{"formula": "C14H7NaO8", "sg": "#2", "xc": "r2SCAN+rVV10", "bandgap pressure coefficient αP [meV/GPa]": -13.8, "theoretical dE_g/d ln V [eV]": 0.24, "theoretical change in the smallest direct energy gap per unit volumetric strain [eV]": -0.22, "bulk modulus under hydrostatic loading [GPa]": 17.6}
{"formula": "C22H44N2O4", "sg": "P-1", "xc": "r2SCAN+rVV10", "bandgap pressure coefficient αP [meV/GPa]": 228, "theoretical dE_g/d ln V [eV]": -2.75, "theoretical change in the smallest direct energy gap per unit volumetric strain [eV]": -2.75, "bulk modulus under hydrostatic loading [GPa]": 12.1}
{"formula": "Ruddlesden-Popper Sr3Fe2O6", "xc": "r2SCAN+U", "bandgap pressure coefficient αP [meV/GPa]": -6.6, "theoretical dE_g/d ln V [eV]": 0.80, "theoretical change in the smallest direct energy gap per unit volumetric strain [eV]": -1.94, "logarithmic derivative of the magnetic moment with respect to volume": 0.14, "bulk modulus under hydrostatic loading [GPa]": 121}
{"formula": "Y2ScN3", "sg": "#71", "xc": "r2SCAN", "bandgap pressure coefficient αP [meV/GPa]": -9.4, "theoretical dE_g/d ln V [eV]": 1.69, "theoretical change in the smallest direct energy gap per unit volumetric strain [eV]": 2.55, "bulk modulus under hydrostatic loading [GPa]": 180}